Computed values

SCAN predicts that zircon-type ytterbium orthovanadate has an enthalpy of formation of -3.08 eV per atom.

HSEsol gives trigonal CaMg₂Bi₂ (P-3m1, #164) an enthalpy of formation of -0.69 eV per atom.

GGA-PBE predicts that niobium tin carbide MAX phase (P6₃/mmc, #194) has an enthalpy of formation of -0.45 eV per atom.

r²SCAN gives L21 Pd₂ZrSn an enthalpy of formation of -0.74 eV per atom.

PET-MAD (a learned potential that was trained on r²SCAN), at its own relaxed structure and not DFT's predicts that 1T-platinum(IV) sulfide has an enthalpy of formation of -0.46 eV per atom. Experiment gives PtS2 (P-3m1) a formation enthalpy of -108.8 kJ/mol.

rev-vdW-DF2 gives hexagonal CrH (P63/mmc) an enthalpy of formation of -0.01 eV per atom. In the lab, it shows a formation enthalpy of -6 kJ/mol (298 to 423 K).

BLYP gives monoclinic Ba₂V₄Te₃O₁₈ (C2/c, #15) (remark: it relaxed far from the starting structure) an enthalpy of formation of -2.19 eV per atom.

SCAN predicts that orthorhombic aluminum tungstate (Pbcn, #60) has an enthalpy of formation of -2.60 eV per atom.